Formula & System & Method & Remark & Energy of the final state relative to the neutral passivated site alone and a hole at the valence edge of Si [eV] \\
\hline
(001) silicon with a Si4O5N2 overlayer & Si dangling bond (backed by three Si, a centre of the Pb family) near the interface, 0.9 Å into the Si from interface 1, total charge +1, reaction: Si-H → bare Si + H in a nearby bond & HSE06 hybrid DFT & one path at one site in one model; the products have a lower arrangement; this method missed its lab check & 1.67 \\